At the rev-vdW-DF2 level, the Ti(NH3)I2* fragmentation step giving TiI2* + NH3* on a TiN(100) slab with an N/Ti mixed termination shows a Ti-N distance in the transition state (breaking bond) of 2.64 Å, a magnitude of the transition state's imaginary frequency (rigid slab) of 47 cm-1, a net Bader charge on the adsorbate in the transition state of -0.02 e and a zero-point correction to the forward barrier of -0.02 eV.